First-principles data

Calculations on the etch step (*Ge)(*GeH)GeI2 + HI(g) → (*Ge)GeI3 + *GeH2 (HI breaking the Ge-Ge chain bond; once the site has reacted with 1 HI) on H-covered Ge(110) with one adatom bound to each topmost Ge (in-plane cell area of 1.36 nm²) with r²SCAN+rVV10 (remark: other bonds change too; the saddle covers only a later part of the step; so low a frequency is only rough) yield a TS imag. freq. (lower limit) of 121 cm^-1.
With r²SCAN+rVV10, we obtain for the reaction O-H* + SiF4 → O-SiF3* + HF (first ligand exchange) on low-cristobalite SiO2(101) carrying 4.9 single (Q³) SiOH groups per 100 Å² (simulation cell of area 1.63 nm²) a lower bound on the imaginary barrier frequency ω‡ of 231 cm^-1.
Calculations on the etch step (*Ge)(*Si)(*SiH)Ge(OH) + H2O(g) + H2O(g) → (*Si)(*SiH)Ge(OH)2 + *GeH + H2O(g) (H2O breaking the Ge-Ge back bond, with a second H2O as the proton's relay) on Si0.5Ge0.5(100)-(2×1), with one H on each dimer atom (at the Ge that starts bonded to O at 1.81, Si at 2.40, Si at 2.47 and Ge at 2.45 Å, whose 2.45 Å bond breaks, 1.22 nm² cell) with r²SCAN+rVV10 (remark: one random arrangement of the alloy) yield a TS imag. freq. (lower limit) of 976 cm^-1.
Calculations on the reaction O-Zr(NEtMe)3* + H2O → O-Zr(NEtMe)2(OH)* + HNEtMe (co-reactant's ligand exchange; following O-H* + Zr(NEtMe)4 → O-Zr(NEtMe)3* + HNEtMe; the grafted Zr is bonded to one O and one OH of the surface) on La2O3 (0001) (hexagonal, hydroxylated, 10.0 OH/nm²) (surface supercell of 1.20 nm²) with r²SCAN+rVV10 (remark: the saddle covers only a later part of the step) yield a lower-bound estimate of the transition structure's imaginary frequency of 80 cm^-1.
Calculations on the etch step (*Si)2(*SiBr)SiBr + H2O(g) → (*Si)2(*SiBr)Si(OH) + HBr(g) (H2O replacing Br) on silicon (100) surface in the 2×1 reconstruction with one bromine atom at each end of every dimer (in-plane cell area of 1.18 nm²) with r²SCAN+rVV10 (remark: the saddle covers only a later part of the step; the saddle may be that of another motion; so low a frequency is only rough) yield a TS imag. freq. (lower limit) of 28 cm^-1.
Calculations on the etch step SOCl2(g) → Cl (on 2 In) + SOCl (on 1 In and 1 O), with the surface's In-O parted (SOCl2 breaking its S-Cl bond) on bare (111)-oriented bixbyite In2O3 surface (in-plane cell area of 1.78 nm²) with r²SCAN+rVV10 (remark: so low a frequency is only rough) yield a TS imag. freq. (lower limit) of 97 cm^-1.
Calculations on the etch step H(g) → H (on the site's own Si), with the surface's N-Si parted (the first reaction of H• near the Si-N back bond (to *NH) of (*N)2(*NH)SiF) on (0001)-oriented β-Si3N4 capped with F and NH at respective areal densities of 6.0 and 6.0 per nm² (in-plane cell area of 1.50 nm²) with r²SCAN+rVV10 (remark: the saddle may be that of another motion; so low a frequency is only rough) yield a TS imag. freq. (lower limit) of 116 cm^-1.
With r²SCAN+rVV10, we obtain for the reaction AsH3(g) + Cl* → AsH2* + HCl(g) (exchange with a surface group; the molecule's H atom bonds to the surface group's Cl atom, and the rest of the molecule stays on the surface) at a surface Al atom on AlAs(110) slab, otherwise clean (H* on a neighboring As, 1.36 nm² periodic cell) (remark: the saddle may be that of another motion; so low a frequency is only rough) a lower bound on the imaginary barrier frequency ω‡ of 59 cm^-1.